{"compound": "Sr6YAlB6O18", "space_group": "R-3", "system": "neutral oxygen monovacancy, 18f position, fractional coordinates 0.03, 0.87, 0.15, oxygen-rich environment", "method": "DFT-r2SCAN", "unrelaxed formation energy [eV]": 6.72, "change of net moment [μB]": 0.0}
{"compound": "InVO4 (indium vanadate)", "space_group": "Cmcm", "system": "neutral oxygen monovacancy, 8f position, fractional coordinates 0, 0.25, 0.05, oxygen-rich environment", "method": "DFT-r2SCAN", "unrelaxed formation energy [eV]": 4.93, "change of net moment [μB]": 0.0}
{"compound": "CuSrSeF", "space_group": "P4/nmm", "system": "neutral copper monovacancy, Cu-rich conditions", "method": "DFT-r2SCAN", "unrelaxed formation energy [eV]": 0.13}
{"compound": "Sr6CaZr(BO3)6", "space_group": "R-3", "system": "neutral Zr vacancy, Zr-rich", "method": "DFT-r2SCAN", "unrelaxed formation energy [eV]": 16.71, "change of net moment [μB]": 4}